{"formula": "orthorhombic HfO2", "sg": "Pca21", "case": "Na_{i} center", "xc": "r2SCAN", "remark": "this charge state isn't settled", "distance from the Na atom to its nearest neighbour, O (charge -1) [Å]": 2.01}